First-principles data

HSE06+D3(BJ) gives ReWMoS5Te in Cm, monoclinic a formation energy per atom of -0.7 eV/atom.

HSE gives CrB-type NbB a formation energy per atom of -0.9 eV/atom.

rMS-RPBEl gives Mg2Si3 in Pnnm, orthorhombic a formation energy per atom of 0.3 eV/atom.

TM gives Mg5S2Se2Te in R3m a formation energy per atom of -1.2 eV/atom.

TM gives SnLi2Na2O4 in C2/m, monoclinic (remark: doubtful: the cell isn't fully relaxed) a formation energy per atom of -1.9 eV/atom.

mBEEF gives CaKAs in P4/nmm, tetragonal a formation energy per atom of -1.0 eV/atom.

HSE predicts that CuAl3 in P21/m (remark: doubtful: it includes the strain energy of another functional's geometry) has a formation energy per atom of -0.1 eV/atom.

r²SCAN+SOC gives In2S2Se in Cc, monoclinic a formation energy per atom of -0.7 eV/atom.